- WTiSi3C5 (space group P3m1), -1.6% uniaxial strain along [11-20]: DFT-r2SCAN a 3.132 Å, c 13.49 Å, ρ 5.512 g/cm3
- monoclinic YScAl2N4 (space group C2/m, no. 12), +1.2% biaxial strain parallel to (010): DFT-r2SCAN strain along the (010) plane normal -0.563 %
- tetragonal HgZnSe2 (space group P-4m2, no. 115): DFT-r2SCAN harmonic mean of the directional hole effective masses 0.094 m_e
- orthorhombic Al4NAs3 (space group Amm2, no. 38), +3% biaxial strain in (010), no Poisson relaxation: GFN1-xTB (tight binding) (remark: doubtful: it relaxed to a cell whose proportions differ from the given one's by over 8%; without LO-TO splitting) ω_max(Γ) 433 cm⁻¹
- Li4ZnN2 (space group R-3m): DD-r2SCANH computed VBM–CBM gap 2.69 eV
- trigonal Mg3In2 (space group P-3m1, no. 164): HSEsol+SOC computed VBM–CBM gap 0.00 eV
- tetragonal NaGaS2 (space group I4/mcm, no. 140): DFT-HSE06 computed VBM–CBM gap 3.58 eV
- Zn2Hg2SeTe3 (space group P3m1): SG4 (remark: without LO-TO splitting) ω_max(Γ) 188 cm⁻¹
- triclinic CdGaAlSTe2Se (space group P1, no. 1): TM computed VBM–CBM gap 1.77 eV
- trigonal MgZn2Te3 (space group P3m1, no. 156): M06 computed lowest direct bandgap 2.691 eV
- trigonal ZnSiN2 (space group P3m1, no. 156): PET-MAD-S 1.6 (machine-learned potential) (remark: without LO-TO splitting) ω_max(Γ) 1021 cm⁻¹
- trigonal LuAl2Si2 (space group P-3m1, no. 164): DFT-HSE06 average volume per atom 19.4 Å^3/atom